Computed values

Sc3Si5 (#157), neutral silicon self-interstitial (Si_i), 24-atom cell, Sc-rich by LDA (remark: doubtful: it includes the strain energy of another functional's geometry) => defect formation energy 2.5 eV
Hf3V2W4 (#71) by r²SCAN => mean separation ⟨d⟩ between vanadium and its 14 closest neighbors 2.999 Å
Cs2LiIrBr6 (#164), (11-20) surface plane, 14.9 Å film by HISS (remark: doubtful: it includes the strain energy of another functional's geometry) => γ_surf 0.1 J/m2
cadmium carbodiimide (CdCN2) (#166), thallium substituting for cadmium (TlCd), 1 in 8 by HSE06 => calculated widest band gap in the vicinity of the Fermi level 2.218 eV, calculated electronic gap between occupied and empty levels 0.000 eV
Ba2La4As3N2 (#139), (101) surface plane, 9.5 Å film by vdW-DF3-opt2 => D(E) averaged from about 0.2 eV below to about 0.2 eV above E_F 0.618 states/eV per atom
Ti3Ni4 (#148), rhodium substituting for nickel (RhNi) (14-fold site), 1 in 16 by TM (remark: doubtful: it includes the strain energy of another functional's geometry) => substitutional energy -0.9 eV
ordered AlP0.8As0.2 (#8) by MACE-MPA-0 (machine-learned potential) => lowest zone-centre optic mode frequency (negative when imaginary) 102.0 cm⁻¹
PtAu (#129), (110) surface plane, 7.9 Å film by PET-OMat-S (machine-learned potential) => γ_surf 1.4 J/m2
VSnO4 (#109), (110) surface plane, 13.9 Å film by r²SCAN+D3(BJ)-ATM => γ_surf 1.2 J/m2
Ta2PdSe6 (#12), sulfur substituting for selenium (SSe) (site 2 of 3), 1 in 18 by r²SCAN+D3(BJ) => D(E) averaged from about 0.4 eV below to about 0.4 eV above E_F 0.150 states/eV per atom
RbIn4I5 (#87), (110) surface plane, 7.7 Å film by HSE06 => EA 2.5 eV
Y4Pd2Ag (#166), cadmium substituting for palladium (CdPd), 1 in 8 by HSE06 => D(E) averaged from about 0.4 eV below to about 0.4 eV above E_F 0.630 states/eV per atom
TaFe4Rh (#216) by r²SCAN => cell spin magnetic moment 38.9 μB, largest local spin magnetic moment μ_spin 2.584 μB
YBiO2I2 (#99), freestanding sheet, 1 layer by HSEsol (remark: doubtful) => ionization potential 6.8 eV
ordered Hf1.5Ti0.5CN (#12) by r²SCAN+SOC => D(E) averaged from about 0.4 eV below to about 0.4 eV above E_F 0.252 states/eV per atom
CuPtSb (#216), (110) surface plane, 10.7 Å film by r²SCAN+SOC => D(E) averaged from about 0.2 eV below to about 0.2 eV above E_F 0.526 states/eV per atom